Simulation summary

| Formula | Symmetry | System | Method | Remark | Result |
|---|---|---|---|---|---|
| monoclinic Ta-W-Mo compound TaW4Mo | P21/m, no. 11 | (0 0 1)-oriented surface, 15.5 Å film | LDA | doubtful: it includes the strain energy of another functional's geometry | surface energy γ 3.6 J m⁻² |
| Y8TeSeS8 | P-1 | - | BEEF-vdW | doubtful: it includes the strain energy of another functional's geometry | alloy formation enthalpy from the C2/m parent compounds Y4SeS4 and Y4TeS4 3.775 meV/atom |
| InAl7As7Sb | Cm | P substituting for As (site 1 of 7), 1 in 21 | HSE06 | - | computed largest Eg near the Fermi energy 1.782 eV; computed HOMO-LUMO energy gap ΔEHL 1.782 eV |
| monoclinic La2Ti2O7 (lanthanum titanium oxide) | C2/m, no. 12 | (1 1 0)-oriented surface, 11.6 Å film | HISS | - | CBM depth below vacuum 1.5 eV |
| tetragonal ThRuSi3 (thorium ruthenium silicide) | I4mm, no. 107 | neutral interstitial H atom, 25-atom cell, from the pure elements | PET-OMat-S (machine-learned potential) | - | defect formation enthalpy ΔHf 0.4 eV |
| tetragonal In4SbSe3 | I4/mmm, no. 139 | neutral Se vacancy (site 1 of 2), 32-atom cell | r2SCAN+SOC | - | DOS near EF (about ±0.4 eV) 0.289 states/eV per atom |
| MnFe2Al3 | P4/mmm | (101) surface, 10.8 Å film | rev-vdW-DF2 | - | magnetization M 0.6 μB/atom |
| monoclinic Sr3Ga2GeSi | C2, no. 5 | As-for-Ge substitution, 1 in 5 | r2SCAN | - | lattice parameter a 6.355 angstrom; b-axis length 18.95 angstrom; lattice parameter c 4.176 angstrom; mean dopant–neighbour distance over the 2 closest atoms 2.600 angstrom; relative change in volume per atom -0.386 % |
| orthorhombic LaPtSi2 (lanthanum platinum silicide) | Cmcm, no. 63 | - | HSE06 | - | Debye temperature derived from elastic moduli 355.8 K |
| KNa2P | Fm-3m | (110) surface, 10.1 Å film | vdW-DF-cx | - | CBM depth below vacuum 2.6 eV |
| tetragonal SnGeSi6 | P-42m, no. 111 | - | r2SCAN | - | V/N 22 Å3/atom |
| trigonal Pt-Cu-Al compound Pt3CuAl6 | P3m1, no. 156 | - | r2SCAN | - | E_form -0.9 eV per atom |
| Mg2NiS4 | Cmmm | - | TPSS | - | computed energy gap 0.3 eV |
| Ta-Mo compound Ta5Mo2 | - | (0001) slab, about 13 Å thick ({111} on the underlying cubic axes) | HSE06 | - | computed energy gap 0.0 eV |
| orthorhombic La3B2N4 | Immm, no. 71 | - | HSE06 | - | computed energy gap 0.0 eV |
| Mg2CdHgTe4 | P3m1 | Bi substituting for Hg, 1 in 4 | HSE06 | - | computed HOMO-LUMO energy gap ΔEHL 0.000 eV |
| CdSn2ZnO4 | Pm | F substituting for O (next to 1 Cd and 3 Sn), 1 in 16 | HSE06+D3(BJ) | - | computed largest Eg near the Fermi energy 0.777 eV; computed HOMO-LUMO energy gap ΔEHL 0.000 eV |
| tetragonal Ni-Al compound NiAl | I41/amd, no. 141 | Au-for-Ni substitution, 1 in 18 | optB86b-vdW | - | DOS near EF (about ±0.4 eV) 0.258 states/eV per atom |
| hexagonal Mg-Sc-Ga compound MgScGa | P63/mmc, no. 194 | (10-10)-oriented surface, 4.1 Å film | PBEsol | - | surface energy γ 1.6 J m⁻² |
| VFeGa | I4mm | (110) surface, 18.1 Å film | PBEsol | - | surface energy γ 2.0 J m⁻² |
| hexagonal YbPt2B (ytterbium platinum boride) | P6222, no. 180 | (11-20)-oriented surface, 8.9 Å film | r2SCAN | - | surface energy γ 1.7 J m⁻² |
| Sr2PbS3 | C2/c | - | LDA | - | computed energy gap 2.3 eV |
| DyAg2In | Fm-3m | - | r2SCAN | - | E_form -0.3 eV per atom |
| triclinic Te2O3ClF | P1, no. 1 | - | r2SCAN+D3(BJ) | - | E_form -1.3 eV per atom |